Calculated properties

optB86b-vdW on r2SCAN geometries gives zirconium impurity atoms dissolved in W2C (#162) (chemical potentials bounded by the elemental phases or spontaneous vacancy formation, competing compounds not considered) (remark: the same calculation in r2SCAN missed its lab check) a Q (V_W mechanism, equilibrium, W-rich, from the most stable site) of 4.69 eV and an activation energy for W-vacancy-mediated diffusion at equilibrium under C-rich conditions, referenced to the most stable site of 4.61 eV.
PBEsol on r2SCAN geometries predicts that rhodium impurity atoms dissolved in WSi2 (#139) (chemical potentials bounded by the elemental phases or spontaneous vacancy formation, competing compounds not considered) (remark: the same calculation in r2SCAN missed its lab check; may not be converged with the cell's size; this route is in doubt) has a Q (V_W mechanism, equilibrium, W-rich, from the most stable site) of 9.59 eV, an activation energy for Si-vacancy-mediated diffusion at equilibrium under W-rich conditions, referenced to the most stable site of 2.91 eV, an activation energy for W-vacancy-mediated diffusion at equilibrium under Si-rich conditions, referenced to the most stable site of 8.25 eV and a Q (V_Si mechanism, equilibrium, Si-rich, from the most stable site) of 5.59 eV.
r²SCAN predicts that dissolved Os in WC (P-6m2) (rich limits set by the pure elements or spontaneous vacancies, ignoring other compounds) (remark: this method missed its lab check) has a Q (V_W mechanism, equilibrium, W-rich, from the most stable site) of 10.48 eV and an activation energy for W-vacancy-mediated diffusion at equilibrium under C-rich conditions, referenced to the most stable site of 10.02 eV.